First-principles data

Q: What does DFT-PBE give for Sc$_{3}$PO$_{7}$ (R3m, rhombohedral)?
A: The computed energy band gap is 4.84 eV.